DFT results

[LAK] LiPt in No. 198 (remark: doubtful: it includes the strain energy of another functional's geometry): formation enthalpy = -0.43 eV/atom
[DFT-PBEsol] Mg3Cu3As4 in No. 215: formation enthalpy = -0.14 eV/atom
[DFT-PBEsol] VNbCN in No. 187: formation enthalpy = -0.76 eV/atom
[DFT (r2SCAN)] ordered Ga0.25Al0.75As in No. 8, Cm order with 46% unlike pairs (remark: doubtful: it includes the strain energy of another functional's geometry): formation enthalpy = -0.59 eV/atom
[rev-vdW-DF2] SnGe4STe4 in No. 160: formation enthalpy = -0.19 eV/atom
[PET-MAD-S 1.6+D3(BJ) (machine-learned potential)] GaYSb2 in No. 156: formation enthalpy = -0.37 eV/atom
[DFT-PBEsol] PbSnSSe in No. 25 (remark: doubtful: it includes the strain energy of another functional's geometry): formation enthalpy = -0.47 eV/atom
[MACE-MPA-0 (machine-learned potential)] Ag2ZnSnO4 in No. 164: formation enthalpy = -0.88 eV/atom
[revPBE] GePbCSn in No. 156 (remark: doubtful: it includes the strain energy of another functional's geometry): formation enthalpy = 0.87 eV/atom
[LAK] SrCaTa2O6 in No. 123 (remark: doubtful: it includes the strain energy of another functional's geometry): formation enthalpy = -3.10 eV/atom
[RPBE] Ag2PdBr4 in P4/mmm: formation enthalpy = -0.26 eV/atom
[LAK] Ga2NP in R3m (remark: doubtful: it includes the strain energy of another functional's geometry): formation enthalpy = -0.33 eV/atom